Computed values

r²SCAN gives an O atom (bonded to 3 Ga; 3.29 Å from the defect) at interstitial H (charge +1; as a hydroxyl; nearest metals Ga at 2.5 Å, Ga at 2.5 Å, Ga at 2.8 Å, Ga at 2.8 Å and In at 3.0 Å) in amorphous In-Ga-Zn oxide (In:Ga:Zn = 1:4:1) (remark: such values missed their lab check; a learned potential made the glass) a ¹⁷O NMR quadrupolar coupling parameter C_Q of 5.38 MHz and a quadrupolar asymmetry of 0.13. HSE06 on r2SCAN geometries predicts that an O atom (bonded to 2 Ga and 1 Zn; 2.78 Å from the defect) at an O vacancy (charge +2; the missing O was bonded to 2 Ga and 1 Zn; nearest metals Zn at 1.6 Å, Ga at 2.2 Å, Ga at 2.6 Å, Zn at 3.2 Å and Ga at 3.3 Å) in a-GaZnO (Ga:Zn = 1:1) (remark: such values missed their lab check; a learned potential made the glass; includes a lasting rearrangement of the glass) has a ¹⁷O NMR quadrupolar coupling parameter C_Q of 4.70 MHz. LAK on r2SCAN geometries predicts that an O atom (bonded to 1 In and 2 Ga at 1.91 to 2.10 Å) in a-InGaO (In:Ga = 1:2) (quenched sample no. 3, free of defects) (remark: such values missed their lab check; a learned potential made the glass) has a ¹⁷O NMR quadrupolar coupling parameter C_Q of 3.14 MHz. r²SCAN gives an O atom (bonded to 1 In and 2 Zn; 3.92 Å from the defect) at an O vacancy holding two H (charge +2; as one H on metal and a hydroxyl; the missing O was bonded to 3 In; nearest metals In at 1.9 Å, In at 2.2 Å, In at 2.7 Å, In at 3.1 Å and In at 3.3 Å) in a-InZnO (In:Zn = 5:1) (remark: such values missed their lab check; a learned potential made the glass) a ¹⁷O NMR quadrupolar coupling parameter C_Q of 4.10 MHz and a quadrupolar asymmetry of 0.84. HSE06 on r2SCAN geometries gives an O atom (bonded to 2 Ga and 1 Zn; 1.70 Å from the defect) at interstitial H (charge -1; as a hydroxyl; nearest metals Ga at 2.3 Å, Zn at 2.5 Å, Ga at 2.7 Å, Zn at 2.8 Å and Ga at 2.9 Å) in a-GaZnO (Ga:Zn = 2:1) (remark: such values missed their lab check; a learned potential made the glass; metals trap two of the electrons) a ¹⁷O NMR quadrupolar coupling parameter C_Q of 4.46 MHz. r²SCAN predicts that an O atom (bonded to 3 In; 2.97 Å from the defect) at an O vacancy holding one H (charge +1; as H on metal; the missing O was bonded to 3 In and 1 Zn; nearest metals In at 1.8 Å, Zn at 2.0 Å, In at 2.2 Å, Ga at 3.5 Å and Zn at 3.7 Å) in amorphous indium gallium zinc oxide with an atomic ratio of In:Ga:Zn = 2:1:2 (remark: such values missed their lab check; a learned potential made the glass; includes a lasting rearrangement of the glass) has a ¹⁷O NMR quadrupolar coupling parameter C_Q of 4.01 MHz and a quadrupolar asymmetry of 0.82. LAK on r2SCAN geometries gives an O atom (bonded to 2 In and 2 Ga at 1.93 to 2.24 Å) in amorphous In-Ga oxide (In:Ga = 3:1) (defect-free, quenched sample 7) (remark: such values missed their lab check; a learned potential made the glass) a ¹⁷O NMR quadrupolar coupling parameter C_Q of 1.85 MHz. LAK on r2SCAN geometries predicts that an O atom (bonded to 1 In and 2 Ga; 3.55 Å from the defect) at an O vacancy (charge 0; the missing O was bonded to 1 In and 2 Ga; nearest metals Ga at 1.6 Å, In at 1.7 Å, Ga at 2.2 Å, Zn at 2.9 Å and In at 3.1 Å) in amorphous indium gallium zinc oxide with an atomic ratio of In:Ga:Zn = 2:3:1 (remark: such values missed their lab check; a learned potential made the glass) has a ¹⁷O NMR quadrupolar coupling parameter C_Q of 5.15 MHz. r2SCAN with semicore states predicts that an O atom (bonded to 3 In and 1 Ga at 1.89 to 2.46 Å) in a-InGaO (In:Ga = 2:1) (quenched sample no. 5, free of defects) (remark: such values missed their lab check; a learned potential made the glass) has a ¹⁷O NMR quadrupolar coupling parameter C_Q of 1.41 MHz. r²SCAN gives an O atom (bonded to 2 In and 1 Ga; 3.79 Å from the defect) at an O vacancy holding one H (charge -1; as H on metal; the missing O was bonded to 1 In and 2 Ga; nearest metals Ga at 1.8 Å, In at 2.4 Å, Ga at 2.8 Å, In at 3.4 Å and Ga at 3.5 Å) in amorphous indium gallium zinc oxide with an atomic ratio of In:Ga:Zn = 3:2:1 (remark: such values missed their lab check; a learned potential made the glass; it may ionize in a larger cell; metals trap two of the electrons, and in HSE06 such forms are almost never as stable as charge +1) a ¹⁷O NMR quadrupolar coupling parameter C_Q of 4.17 MHz and a quadrupolar asymmetry of 0.16. HSE06 on r2SCAN geometries gives an O atom (bonded to 1 In and 3 Zn; 3.69 Å from the defect) at interstitial H (charge -1; as a hydroxyl; nearest metals Zn at 2.4 Å, Zn at 2.4 Å, Zn at 2.7 Å, Zn at 2.7 Å and Zn at 3.0 Å) in a-InZnO (In:Zn = 1:5) (remark: such values missed their lab check; a learned potential made the glass; it may ionize in a larger cell; metals trap two of the electrons, and in HSE06 such forms are almost never as stable as charge +1; includes a lasting rearrangement of the glass) a ¹⁷O NMR quadrupolar coupling parameter C_Q of 3.71 MHz. LAK on r2SCAN geometries predicts that an O atom (bonded to 3 Zn at 1.82 to 1.91 Å) in a-GaZnO (Ga:Zn = 1:5) (quenched sample no. 7, free of defects) (remark: such values missed their lab check; a learned potential made the glass) has a ¹⁷O NMR quadrupolar coupling parameter C_Q of 4.19 MHz.